Simulation summary

## Mg1 O10 P2 V2 (C2/m)
r²SCAN+U results
C44: 20.3 GPa
C55: 34.4 GPa
C66: 83.7 GPa
C15: -6.2 GPa
C25: -3.0 GPa
C35: 2.3 GPa

## C10H14N2NiO6 (P2_1)
r²SCAN+rVV10 results
C44: 5.5 GPa
C55: 6.7 GPa
C66: 8.7 GPa
C15: 1.8 GPa
C25: 1.5 GPa
C35: -4.8 GPa

## N3 Sn1 Th3 (C2/m)
r2SCAN meta-GGA results
C44: 52.8 GPa
C55: 54.8 GPa
C66: 45.9 GPa
C15: 7.7 GPa
C25: -1.1 GPa
C35: -6.9 GPa

## Mg1 Nb4 O12 V1 (P1)
r²SCAN+U results
C24: 3.1 GPa
C25: 0.9 GPa
C26: 0.2 GPa
C34: 1.8 GPa
C35: -2.4 GPa
C36: -0.4 GPa

## Ca1 Cu1 Ni1 (Imma)
r2SCAN meta-GGA results
C44: 45.1 GPa
C55: 44.5 GPa
C66: 29.5 GPa

## Ga2 In1 Mg9 (P4/mmm)
r2SCAN meta-GGA results
C11: 74.8 GPa
C12: 33.9 GPa
C13: 31.3 GPa
C33: 76.7 GPa
C44: 27.5 GPa
C66: 27.7 GPa

## Ca2ZnBiN (P4/mmm)
r2SCAN meta-GGA results
C11: 117 GPa
C12: 18.2 GPa
C13: 52.6 GPa
C33: 127 GPa
C44: 59.5 GPa
C66: 39.3 GPa

## weberite-type Dy3TaO7 (C222_1)
r2SCAN meta-GGA results
C44: 109 GPa
C55: 99.3 GPa
C66: 80.1 GPa

## F3 O3 V2 (P1)
r²SCAN+U results
C24: 17.0 GPa
C25: -3.6 GPa
C26: 6.0 GPa
C34: 0.0 GPa
C35: 0.0 GPa
C36: -3.4 GPa

## IrTeSe2 (P1)
r2SCAN meta-GGA results
C24: 1.6 GPa
C25: 1.3 GPa
C26: 13.7 GPa
C34: -0.3 GPa
C35: -0.3 GPa
C36: -4.1 GPa

## Ba12 Mg1 Sr6 (R-3)
r2SCAN meta-GGA results
C11: 18.6 GPa
C12: 7.3 GPa
C13: 4.3 GPa
C33: 14.6 GPa
C44: 3.1 GPa
C14: -1.8 GPa

## W2CoIr5 (Amm2)
r2SCAN meta-GGA results
C11: 625 GPa
C12: 192 GPa
C13: 230 GPa
C22: 653 GPa
C23: 195 GPa
C33: 609 GPa

## Nb1 O8 V3 (Cm)
r²SCAN+U results
C11: 252 GPa
C12: 112 GPa
C13: 127 GPa
C22: 304 GPa
C23: 101 GPa
C33: 263 GPa

## La2Y3S4 (C2/m)
r2SCAN meta-GGA results
C44: 36.8 GPa
C55: 44.3 GPa
C66: 59.1 GPa
C15: -3.3 GPa
C25: -10.4 GPa
C35: 20.5 GPa

## Au2 Ca8 Mg1 (C2/m)
r2SCAN meta-GGA results
C46: 0.6 GPa

## Cu2 La2 O2 S1 Te1 (P4mm)
r2SCAN meta-GGA results
C11: 167 GPa
C12: 42.9 GPa
C13: 55.4 GPa
C33: 100 GPa
C44: 24.6 GPa
C66: 40.2 GPa

## Al1 Sn3 V12 (Pmmm)
r2SCAN meta-GGA results
C44: 62.5 GPa
C55: 60.0 GPa
C66: 58.4 GPa

## As1 Pb2 Pd3 (Cmc2_1)
r2SCAN meta-GGA results
C11: 141 GPa
C12: 76.8 GPa
C13: 75.5 GPa
C22: 138 GPa
C23: 84.5 GPa
C33: 132 GPa

## Ba5Co5O14 (C2)
r²SCAN+U results
C46: -0.2 GPa

## Ca3 Mn1 N4 (Pmn2_1)
r2SCAN meta-GGA results
remark: elastically unstable
C11: 133 GPa
C12: 106 GPa
C13: 64.5 GPa
C22: 140 GPa
C23: 62.0 GPa
C33: 112 GPa

## Ca2TaN3 (Cmc21)
r2SCAN meta-GGA results
C44: 63.5 GPa
C55: 44.8 GPa
C66: 65.3 GPa

## Cr1 F6 V1 (R-3)
r²SCAN+U results
C15: -0.3 GPa

## La2InSn (Amm2)
r2SCAN meta-GGA results
C44: 23.6 GPa
C55: 20.5 GPa
C66: 57.3 GPa

## Rb2GeOSe2 (C2/m)
r²SCAN+rVV10 results
remark: elastically unstable
C46: -4.9 GPa

## LaSbF8 (P21/m)
r2SCAN meta-GGA results
C44: 11.5 GPa
C55: 16.2 GPa
C66: 14.2 GPa
C15: 4.2 GPa
C25: 0.3 GPa
C35: 5.2 GPa

## Ag1 Bi1 Ca1 (P6_3mc)
r²SCAN+rVV10 results
C11: 97.9 GPa
C12: 52.4 GPa
C13: 25.6 GPa
C33: 79.7 GPa
C44: 31.8 GPa

## Ga4 Pr9 (I4/m)
r2SCAN meta-GGA results
C16: -1.3 GPa

## Zr2Pd2Au (Cmcm)
r2SCAN meta-GGA results
C44: 35.7 GPa
C55: 53.2 GPa
C66: 46.0 GPa

## Cr3Ir (Pm-3n)
r2SCAN meta-GGA results
C11: 350 GPa
C12: 78.9 GPa
C44: 91.1 GPa

## Mo1 Pt2 Rh1 (I-4m2)
r2SCAN meta-GGA results
C11: 399 GPa
C12: 247 GPa
C13: 231 GPa
C33: 414 GPa
C44: 168 GPa
C66: 178 GPa

## Ca3 Cu1 Sr1 (P2_1/m)
r2SCAN meta-GGA results
C11: 23.9 GPa
C12: 11.9 GPa
C13: 15.3 GPa
C22: 27.2 GPa
C23: 11.7 GPa
C33: 18.7 GPa

## Cu1 Hf1 Rh1 (Cmcm)
r2SCAN meta-GGA results
C44: 47.4 GPa
C55: 85.3 GPa
C66: 54.7 GPa